Within PBEsol ΔSCF on r2SCAN+rVV10 geometries, a C atom (in C2H5; bonded to 3 H and C) of reacted AlEt3 (split into C4H10Al (on O) and C2H5 (on Si)) on dried a-SiO2 slab with a free OH coverage of 1.4 nm⁻² and strained Si exposed at the surface (coverage = 0.69/nm2) (remark: not checked against measurements; one small patch, and a learned potential made the glass; the surface is metastable, as it has a lower form; other products may be lower) is found to have a core-level C 1s binding-energy shift (relative to C bonded to 3 H and C in gaseous AlEt3) of 0.23 eV.